First-principles data

r²SCAN+rVV10 gives a NdMg2(111)/Be2C(111) stack (remark: this method failed a lab check: work of separation) a work of separation of 1.26 J/m².
r²SCAN+rVV10 with HSE06 band edges gives BaO(100)/YScO3(001), fit 3 a valence offset (film less substrate) of 0.786 eV and a conduction offset (film less substrate) of -2.29 eV.
HSE06+SOC gives In0.625Al0.25Ga0.125As/GaAs0.875Sb0.125 on InP(001) an electron barrier from the first layer into the second of 0.0136 eV, a hole barrier from the first layer into the second of -0.369 eV, a calculated first layer's gap of 0.924 eV and a calculated second layer's gap of 0.569 eV.
r²SCAN+rVV10 predicts that a ZrSe3(001)/Ta2O5(100) stack has a work of separation of 0.359 J/m², a shortest distance across of 3.07 Å and an interface dipole of -0.449 eV.
r²SCAN+rVV10 predicts that the MgF2(110)–Pb(111) interface (remark: this method failed a lab check: a work of adhesion's change between two substrates) has a work of separation of 0.330 J/m², a work of adhesion (at most twice the metal's surface energy) of 0.332 J/m² and a contact angle of 107 degrees.
r²SCAN+rVV10 with HSE06 band edges gives TaS2/ML HfSe2 (remark: this method failed a lab check: a barrier's change between two contacts, against spectra) an electron barrier of 1.11 eV and a hole barrier of 0.0253 eV.
r²SCAN+rVV10 with HSE06 band edges predicts that Ca4As2O(001)/BeS(110) has a valence offset (film less substrate) of 2.00 eV and a conduction offset (film less substrate) of -0.218 eV.
r²SCAN+rVV10 with HSE06 band edges predicts that monolayer PtSeS stacked on monolayer MoSTe (remark: unreliable, as it has next to no gap) has an electron barrier from the lower sheet into the upper of -0.997 eV.
r²SCAN+rVV10 gives an Ir(100)/TiSi(001) stack, fit 2 a work of separation of 4.79 J/m², a shortest distance across of 2.31 Å and a contact potential of 1.76 eV.
HSE06+SOC predicts that Si0.78125Ge0.21875/Si0.5625Ge0.4375 on Si0.75Ge0.25(001) has an electron barrier from the first layer into the second of 0.127 eV, a hole barrier from the first layer into the second of -0.215 eV, a calculated first layer's gap of 1.02 eV and a calculated second layer's gap of 0.936 eV.
r²SCAN+rVV10 predicts that a Ti2AlN(0001)/hexagonal C(0001) stack has a work of separation of 2.33 J/m², a shortest distance across of 2.16 Å and a contact potential of 0.541 eV.
r²SCAN+rVV10 gives a Zr(0001)/AlN(0001)B stack, fit 4 a shortest distance across of 2.45 Å and an interface dipole of 0.613 eV.
r²SCAN+rVV10 with HSE06 band edges predicts that Pnma SrHfO3(001) on P4mm BaTiO3(110), fit 2 has a valence offset (film less substrate) of -0.237 eV and a conduction offset (film less substrate) of 2.22 eV.
r²SCAN+rVV10 with HSE06 band edges gives Pt(110)/AlInP2(100) [zincblende (110)] (remark: this method failed a lab check: a barrier's change between two metals on one substrate) an electron barrier of 1.20 eV and a hole barrier of 0.990 eV.
r²SCAN+rVV10 gives a SrGeO3(11-1)/K2S3(010) stack a work of separation of 0.638 J/m², a shortest distance across of 2.52 Å and an interface dipole of -0.174 eV.
r²SCAN+rVV10 gives a Cu(100)/WSi2(001) stack a work of separation of 3.37 J/m², a shortest distance across of 2.22 Å and a contact potential of 0.0589 eV.